| Compound | Symmetry | Theory | Lattice parameter a [angstrom] | Unit cell dimension c [angstrom] | experiment |
|---|---|---|---|---|---|
| ErSi2 | P6/mmm | DFT (PBEsol) | 4.061 | 3.798 | a = 3.799, c = 4.09 Å (hexagonal, AlB2 type, Si-deficient, also given as ErSi1.7) |